| Crystal | Space group | Case | Method | Result |
|---|---|---|---|---|
| orthorhombic KFe2Se3 | Cmcm | - | PBEsol+DMFT | largest local d moment surviving at long times in the paramagnet 0.765 Bohr magnetons; maximum instantaneous local moment of a d shell 1.987 Bohr magnetons; quasiparticle mass enhancement 1.897 |
| β-mercury sulfide | F-43m | mercury-site titanium, substitution level 1/27 | PBEsol+DMFT | largest local d moment surviving at long times in the paramagnet 1.503 Bohr magnetons; maximum instantaneous local moment of a d shell 1.934 Bohr magnetons |
| CrPt3 | P63/mmc | (0001) surface, 11.2 Å film | PBEsol+DMFT | largest local d moment surviving at long times in the paramagnet 4.200 Bohr magnetons; maximum instantaneous local moment of a d shell 4.309 Bohr magnetons |
| cubic VW3 | Fm-3m | - | PBEsol+DMFT | largest local d moment surviving at long times in the paramagnet 0.059 Bohr magnetons; maximum instantaneous local moment of a d shell 1.787 Bohr magnetons; quasiparticle mass enhancement 1.064 |
| trigonal FeCoAs | P31m | - | PBEsol+DMFT | largest local d moment surviving at long times in the paramagnet 1.850 Bohr magnetons; maximum instantaneous local moment of a d shell 2.340 Bohr magnetons |
| monoclinic MnFe3Co | Cm | (010) facet, 3.9 Å thick film | PBEsol+DMFT | largest local d moment surviving at long times in the paramagnet 3.375 Bohr magnetons; maximum instantaneous local moment of a d shell 3.569 Bohr magnetons |
| tetragonal CoPd5As | P4/mmm | neutral palladium vacancy (11-fold site), 28-atom supercell | PBEsol+DMFT | largest local d moment surviving at long times in the paramagnet 1.905 Bohr magnetons; maximum instantaneous local moment of a d shell 2.006 Bohr magnetons |
| MnFeAl2 | Fm-3m | - | PBEsol+DMFT | largest local d moment surviving at long times in the paramagnet 2.189 Bohr magnetons; maximum instantaneous local moment of a d shell 2.650 Bohr magnetons |